DFT results

When tetragonal Co₂TaMg (space group P4/mmm) (+1.6% biaxial strain in the (001) plane, other dimensions held) is calculated with HISS, the theoretical band gap is 0.00 eV.
We ran HSE06 on monoclinic Ca₆SeTe₅ (space group C2/m) and found that its lattice constant a is 7.730 Å, its lattice constant b is 13.38 Å, its lattice constant c is 7.724 Å, its density is 4.222 g/cm³, its mean distance to the nearest neighbour is 3.097 Å and its β of the conventional cell is 109.5 °.
When MoIr5 (space group Cmmm) (at 12 GPa) is calculated with HSE06, the density of states within about 0.2 eV of the Fermi level is 0.481 states/eV per atom.
We ran HSE06+BSE on monoclinic calcium wolframate (space group P2/c) (+0.8% biaxial strain in the (100) plane) and found that its binding energy of the lowest direct exciton is 1.365 eV, its energy of the lowest bright exciton is 4.250 eV and its refractive index at 589 nm with excitons is 2.116. In experiments on unstrained CaWO4 (I41/a), the refractive index is 1.92 (at 430 nm).
We ran PBEsol on tetragonal Rh₂RuCuTi₈ (space group I4/mmm) and found that its formation energy is -0.47 eV/atom.
When orthorhombic AlZn₂Ba₂ (space group Immm) is calculated with PBEsol, the elastic Debye temperature is 197.6 K.
When tetragonal AlCuCoW (space group P4mm) is calculated with r2SCAN, the volume is 12.6 Å³/atom.
We ran r2SCAN+D3(BJ) on monoclinic BiSb₃STe₅ (space group Pm) (+1.2% uniaxial strain along [001]) and found that its energy relative to the unstrained cell is 0.366 meV/atom and its uniaxial stress, positive in tension is 0.308 GPa.
We ran r2SCAN on orthorhombic NbWC₂ (space group Pmm2) and found that its lowest optical phonon at the zone centre (negative if imaginary) is 172.4 cm⁻¹.
When WRu2Co (space group P4/mmm) is calculated with TM, the density of states within about 0.2 eV of the Fermi level is 0.850 states/eV per atom and the mean Fermi velocity is 3.946 10⁵ m/s.
We ran PBEsol on monoclinic ordered Cu₂SiS₂Te₀.₅Se₀.₅ (space group Cm) and found that its mean electron effective mass is 0.29 m_e.
When Ag2Zn2AlGaTe6 (space group P1) is calculated with PET-MAD-S 1.6 (machine-learned potential), the lowest optical phonon at the zone centre (negative if imaginary) is 33.57 cm⁻¹.